Computed values

zero-bias MIM junction of FE Hf0.5Zr0.5O2(001) (Pca2_1) with W(110) on both sides, 8 cation planes thick, ordered alloy, bcc W strained to fit the film, abrupt single-domain model, polarization counted from cubic fluorite, with Zr in place of all the outermost cations at its top interface, at the top electrode / RPBE on r²SCAN+rVV10 geometries (remark: the same calculation in r2SCAN+rVV10 missed its lab check; includes any change in the interface's bonding) / Φ_n(P away from electrode) − Φ_n(P toward electrode) -0.49 eV
RuCl2(CO)3 on NH-precovered Ru(0001) (7.9 NH/nm²), 1.02 nm² cell / rev-vdW-DF2 (remark: the layer rearranges into a higher form than its reference, and a lower one may exist) / minimum Ru-Ru bond length between adsorbate and surface 2.62 Å / minimum adsorbate–surface C–Ru distance 2.13 Å / minimum adsorbate–surface Cl–Ru distance 2.51 Å / length of the longest Ru-C bond within the adsorbed species 1.96 Å / length of the longest C-O bond within the adsorbed species 1.20 Å / length of the longest Ru-Cl bond within the adsorbed species 2.71 Å
interstitial O near the interface of amorphous La2O3 on amorphous SiO2, 4.4 Å into the amorphous La2O3 from interface 1, bonded to 2 La + 1 Si at charge +2, bonded to 2 La + 1 Si at charge -2, Fermi level at the VBM of amorphous La2O3, against O2 molecules / r2SCAN (remark: one site in one model; the defect moves or rebonds away from this site; not checked against measurements) / formation energy of the 0 charge state -0.38 eV
bare cubic TaN(100), distorted, surface Ta atom (bonded to 5 N, and to In of the adsorbate; 0.7 Å below the adsorbate-free surface's top heavy atom) beside reacted InCl3 (split into Cl2In (on Ta) and Cl (on Ta)), coverage 0.65 per nm² / r²SCAN+rVV10 (remark: the thin slab distorts; the surface is metastable, as it has a lower form; other products may be lower) / Ta-N bond length (min) 2.16 Å / longest Ta–N bond length 2.30 Å / substrate–adsorbate bond distance d(Ta–In) 3.13 Å
the gas-phase addition Mo((CH3)3CN)2(N(CH3)2)2 + SiH4 → MoH(SiH3NC(CH3)3)((CH3)3CN)(N(CH3)2)2 / ωB97X-D3(BJ) / Hirshfeld atomic charge on molybdenum in reactant 1 0.76 e / length of the reacting Si–H bond in the second reactant 1.48 Å / MBO of the reacting Si–H bond in reactant 2 0.96 / Hirshfeld charge of the silicon atom in the second reactant 0.29 e
gaseous PtHCl2F(CO) / ωB97X-D3(BJ) (remark: a species has a lower, rearranged form) / electric dipole moment 4.61 D
gaseous AsMe3, name: trimethylarsine / G0W0@ωB97X-D3(BJ)//ωB97X-D3(BJ) / ionization energy of occupied level 1, counted from the highest, degenerate levels grouped 8.7 eV / ionization energy of occupied level 2, counted from the highest, degenerate levels grouped 11.1 eV / ionization energy of occupied level 3, counted from the highest, degenerate levels grouped 13.9 eV / ionization energy of occupied level 4, counted from the highest, degenerate levels grouped 14.6 eV / ionization energy of occupied level 5, counted from the highest, degenerate levels grouped 14.9 eV / ionization energy of occupied level 6, counted from the highest, degenerate levels grouped 17.6 eV
the reaction SiH3OC(CH3)(CHC(CH3)(O))* → acac* + SiH3* on Pt(111), acac: acetylacetonate / RPBE//rev-vdW-DF2 (remark: a lower, chelated state may have been missed; the path may rise further; it probably has a faster way to split; only an estimate, as no saddle converged; further bonds break past the saddle; the reactant is unbound in this method, so this means little; the top lies below the separated reactants or products) / activation energy from the adsorbed reactant -0.06 eV